First-principles data

Crystal  Space group  Case  Method  Remark  Result
reaction [CH3][N]1[Si]2[N]([CH3])[C]12[CH3]* → cyclo[C(CH3)N(CH3)SiN(CH3)]* on Co(0001)  -  -  rev-vdW-DF2  an earlier saddle may be higher; further bonds break past the saddle  TS Si···C distance (bond cleavage) 2.57 Å; transition-state imaginary-mode wavenumber with immobile slab atoms, sign dropped 135 cm⁻¹; transition-state net Bader charge of the adsorbate -0.21 e; ZPE correction to the forward barrier -0.03 eV
amorphous oxide with a metal composition of In:Ga:Zn = 5:1:3  -  Zn atom (bonded to 4 O; 2.35 Å from the defect) at interstitial H (charge +1; as a hydroxyl; nearest metals Zn at 2.3 Å, Zn at 2.4 Å, Zn at 2.6 Å, In at 2.8 Å and Zn at 3.0 Å)  r2SCAN meta-GGA  not checked against measurements; a learned potential made the glass; without the cell's charged background, about 0.2 eV higher per unit of positive charge; with the core hole its sign may differ  initial-state contribution to the Zn 1s binding energy shift from the average over Zn atoms in the defect-free film 0.35 eV; ΔEB(Zn 1s, initial state) with respect to the same site in the defect-free cell 0.15 eV
antipolar orthorhombic (Pbca) ZrO2 with Ga on 9.38% of the cation sites and V on 9.38% of the cation sites  -  stress-free, one quasi-random Zr26Ga3V3O64 cell  r2SCAN meta-GGA  not checked against measurements  minimum pseudocubic lattice parameter 5.007 Å; intermediate-length cell edge in the pseudocubic setting 5.082 Å; max(apc, bpc, cpc) 5.236 Å
hafnium zirconate (HfZrO4)  Pc  interstitial H paired with La incorporated on the Hf sublattice, polar orthorhombic phase, Hf and Zr in alternate (001) planes, charge -1, spin 1/2, about C1 symmetry, nucleus: La with 8 O at 2.23 to 2.96 Å and 1 H at 2.46 Å, part of the defect, 3.43 Å from the atom with the most spin  HSE06 hybrid DFT  hardly checked against measurements for such a metal; this charge is never the stable one; the isotropic part lacks core polarization  isotropic HFCC for lanthanum-139 -8.18 MHz; anisotropic ¹³⁹La hyperfine coupling constant b (A∥ = a + 2b) 4.68 MHz
post-reaction complex for the gas-phase ligand metathesis Si(CH3)(OCH3)3 + Al(CH3)3 → Si(CH3)2(OCH3)2 + Al(CH3O)(CH3)2  -  spin singlet  r2SCAN-D4//ωB97X-D3(BJ)  not checked against measurements  H(298 K) − ΣH(free reactants, 298 K) -120.2 kJ mol⁻¹
monoclinic zirconium(IV) oxide  P2_1/c  interstitial F paired with N incorporated on the O sublattice, charge -1, spin 1/2, on the O site with 3 Zr at a mean 2.09 Å, about C1 symmetry, nucleus: Zr with 6 O at 2.08 to 2.32 Å, 1 N at 2.12 Å and 1 F at 2.28 Å, 2.12 Å from the atom with the most spin  r2SCAN on HSE06 geometries  this charge is never the stable one; the isotropic part lacks core polarization; in a test radical the isotropic part was over 25% off the all-electron value  axial hyperfine parameter b of ⁹¹Zr (defined by A∥ = a + 2b) -2.87 MHz
amorphous Ga-Zn oxide (Ga:Zn = 1:2)  -  O atom (bonded to 4 Zn; 3.05 Å from the defect) at an O vacancy (charge 0; the missing O was bonded to 4 Zn; nearest metals Zn at 1.4 Å, Zn at 1.4 Å, Zn at 1.7 Å, Zn at 3.1 Å and Zn at 3.4 Å)  LAK on r2SCAN geometries  such values missed their lab check; a learned potential made the glass  ¹⁷O C_Q 1.39 MHz
one Cl atom on free-standing monolayer 1H-MoS2 with O in place of one S of the upper face  -  -  r2SCAN+rVV10  r2SCAN+rVV10 missed the one such barrier measured; bonds of the sheet break open; new bonds form within the sheet; the atom probably desorbs more easily than it passes  translocation barrier from the upper-side landing site 7.26 eV; permeation barrier from below, referenced to the landing site 7.25 eV
HfSiO4  I41/amd  F on O's site next to La on Hf's site, charge -1, spin 1/2, about Cs symmetry, nucleus: La with 7 O at 2.31 to 2.46 Å and 1 F at 2.42 Å, part of the defect, 4.18 Å from the atom with the most spin  PBEsol on HSE06 geometries  this charge is never the stable one; the isotropic part lacks core polarization  isotropic HFCC for lanthanum-139 0.50 MHz; anisotropic ¹³⁹La hyperfine coupling constant b (A∥ = a + 2b) 0.05 MHz
free-standing ZrO2 slab (parent phase: polar orthorhombic Pca21, orientation: (001), cation layers: 6)  -  P ∥ c, 1×2 lateral cell, 2 OH⁻ on the positive end and 2 H⁺ on the negative end, 1 Zr replaced by Ta and 1 O replaced by N per 53 Å² cell, dopants in the central layers  PBEsol on r2SCAN+rVV10 geometries  not checked against measurements  Ta solution energy with monoclinic TaON as source and monoclinic ZrO2 as sink 0.488 eV per Ta
the reaction Ti(CH3)Cp2* → TiCp2* + CH3* on N/Ti-terminated TiN(100)  -  -  r2SCAN+rVV10//rev-vdW-DF2  this method puts whole depositions too far uphill  ΔE of reaction with adsorbates at infinite separation 0.70 eV
F-43m InSb containing 4.5×10²⁰ cm⁻³ of Se_Sb defects (3.12% of Sb sites)  -  periodically arranged neutral impurities, cell dimensions from r2SCAN+rVV10 for the undoped crystal, no spin-orbit interaction  LAK on r2SCAN geometries  the same calculation in HSE06 missed its lab check  calculated ΔEg (undoped host, same electron density, jellium background) -0.005 eV
gaseous Ru(allyl)2(cod)  -  name: bis(allyl)(1,5-cyclooctadiene)ruthenium  G0W0@ωB97X-D3(BJ)//ωB97X-D3(BJ)  not checked against measurements  IE of occupied level 19, numbered from the top with degenerate levels merged 15.0 eV; IE of occupied level 20, numbered from the top with degenerate levels merged 15.3 eV; IE of occupied level 21, numbered from the top with degenerate levels merged 15.6 eV; IE of occupied level 22, numbered from the top with degenerate levels merged 16.2 eV; IE of occupied level 23, numbered from the top with degenerate levels merged 16.9 eV; IE of occupied level 24, numbered from the top with degenerate levels merged 17.7 eV
6-atom Sn cluster on the Ag(111) surface  -  lowest-energy structure found, unreacted with the surface  RPBE  the same calculation in r2SCAN+rVV10 missed its lab check  energy gain per atom on clustering of isolated adatoms (positive if clustering is favorable) 0.61 eV; single-atom removal energy, referenced to an isolated adatom on the surface 0.62 eV; energy released per atom on forming the adsorbed cluster from free gas-phase atoms (positive if exothermic) 2.85 eV; energy required to break up into separate 4- and 2-atom clusters on the surface 0.63 eV; energy required to break up into separate 3- and 3-atom clusters on the surface 0.46 eV
CdTe (F-43m) with As on 1.56% of the Te sites (2.3×10²⁰ cm⁻³)  -  periodic array of neutral dopants, at the undoped r2SCAN+rVV10 lattice, no spin-orbit coupling  TASK on r2SCAN geometries  the same calculation in HSE06 missed its lab check  calculated shift in band-gap energy when the undoped host is given as many holes, balanced by a uniform negative background charge 0.008 eV; optical band gap widening (undoped host, same hole concentration, jellium background) 0.169 eV; Drude effective mass of the pure host with as many valence-band holes on a homogeneous negative background 0.605 m0; unscreened plasma frequency ħω_p (undoped host, same hole density, compensating jellium) 0.718 eV
amorphous ternary oxide containing indium and zinc in a mole ratio of 1 to 1  -  O atom (bonded to 2 In and 2 Zn; 3.72 Å from the defect) at an O vacancy with one H 4.1 Å away (charge -1; as H on metal; the missing O was bonded to 2 In and 2 Zn; the metals nearest to the vacant site are Zn at 1.6 Å, In at 1.8 Å, In at 2.5 Å, In at 3.1 Å and Zn at 3.3 Å)  HSE06 on r2SCAN geometries  such values missed their lab check; a learned potential made the glass; metals trap two of the electrons, and in HSE06 such forms are almost never as stable as charge +1  ¹⁷O C_Q 3.04 MHz